Calculated properties

crystal, symmetry, case, functional, VBM depth below vacuum [eV]
Ag2HfO3 (11-20) surface, "R3c, No. 161", -, r2SCAN meta-GGA, 5.82
SrSi(BO3)2 (10-14) surface, "R-3, No. 148", -, r2SCAN meta-GGA, 6.60
cubic lithium sulphide (1 1 1) surface, -, -, r2SCAN meta-GGA, 4.80
Na2Ca5Si4S8 (0001) surface, "P-3m1, No. 164", -, r2SCAN+rVV10, 1.44
LaYSb2Se6 (0 0 1) surface, "P21/c, No. 14", -, r2SCAN meta-GGA, 5.56
SrMg2N2 (01-11) surface, "P-3m1, No. 164", -, r2SCAN meta-GGA, 3.00
Pt2Ga2O7, C2/m, (100) surface, r2SCAN meta-GGA, 7.20
wurtzite AlP, P63mc, (10-10) surface, r2SCAN meta-GGA, 5.90
CaScAsF2 (11-20) surface, "P63mc, No. 186", -, r2SCAN meta-GGA, 4.11
WTeI (1 0 0) surface, "F-43m, No. 216", -, r2SCAN+rVV10, 4.72
Ga2SiPo (1 1 0) surface, "I-42d, No. 122", -, r2SCAN+rVV10, 4.72
Li2Ag4Te3 (1 0 1) surface, "P21/c, No. 14", -, r2SCAN+D4, 4.09